DFT results

With r2SCAN+D4, we obtain for tetragonal ordered Rb2S0.5Se0.5 in P4/mmm, no. 123 (remark: without LO-TO splitting) a highest-frequency Γ mode without LO–TO splitting of 161 1/cm.
Calculations on AlB3Sb3As in Pm with r²SCAN (remark: without LO-TO splitting) yield a highest-frequency Γ mode without LO–TO splitting of 594 1/cm.
With r²SCAN, we obtain for rhombohedral GaAlTe3 in R3c, no. 161 (remark: without LO-TO splitting) a highest-frequency Γ mode without LO–TO splitting of 256 1/cm.
With GGA-PBEsol, we obtain for trigonal ordered Cd0.375Hg0.625S0.75Se0.25 in P3m1, no. 156 (remark: without LO-TO splitting) a highest-frequency Γ mode without LO–TO splitting of 285 1/cm.
Calculations on Co3Si in Fm-3m with r²SCAN (remark: without LO-TO splitting) yield a highest-frequency Γ mode without LO–TO splitting of 336 1/cm.
With r²SCAN, we obtain for tetragonal SrCuSeF in P4/nmm, no. 129 (remark: doubtful: two programs disagree under PBEsol; without LO-TO splitting) a highest-frequency Γ mode without LO–TO splitting of 309 1/cm.
Calculations on tetragonal BeZnS2 in P-4m2, no. 115 with SG4 (remark: without LO-TO splitting) yield a highest-frequency Γ mode without LO–TO splitting of 570 1/cm.
Calculations on triclinic Mo8NbW in P-1, no. 2 (at the lattice parameters of Mo8CrW) with PET-OMat-S (machine-learned potential) (remark: without LO-TO splitting) yield a highest-frequency Γ mode without LO–TO splitting of 282 1/cm.
With PET-MAD-S 1.6+D3(BJ) (machine-learned potential), we obtain for rhombohedral ordered Ga0.5Al0.5P0.5As0.5 in R3m, no. 160 (uniaxially strained by -2% along [0001]) (remark: without LO-TO splitting) a highest-frequency Γ mode without LO–TO splitting of 443 1/cm.
Calculations on LuRh2PtB in P4/mmm with GGA-PBEsol (remark: without LO-TO splitting) yield a highest-frequency Γ mode without LO–TO splitting of 607 1/cm.
With SevenNet-l3i5 (machine-learned potential), we obtain for hexagonal Ni3AuSn2 in P6/mmm, no. 191 (remark: without LO-TO splitting) a highest-frequency Γ mode without LO–TO splitting of 246 1/cm.
With GGA-PBEsol, we obtain for trigonal TaV2SiC4 in P3m1, no. 156 ((10-10) in-plane biaxial strain of +2%) (remark: without LO-TO splitting) a highest-frequency Γ mode without LO–TO splitting of 721 1/cm.
With r²SCAN, we obtain for stannite Cu2HgSnTe4 (biaxially strained by +2.25% in the (001) plane, cell otherwise fixed) (remark: without LO-TO splitting) a highest-frequency Γ mode without LO–TO splitting of 175 1/cm.
With GGA-PBEsol, we obtain for rhombohedral CsInCl2 in R-3m, no. 166 (at the lattice parameters of CsInBr2) (remark: without LO-TO splitting) a highest-frequency Γ mode without LO–TO splitting of 120 1/cm.
Calculations on ferroelectric LiTaO3 in R3c, no. 161 with r²SCAN (remark: without LO-TO splitting) yield a highest-frequency Γ mode without LO–TO splitting of 917 1/cm.
Calculations on rhombohedral BiYO3 in R-3, no. 148 with LDA (remark: without LO-TO splitting) yield a highest-frequency Γ mode without LO–TO splitting of 548 1/cm.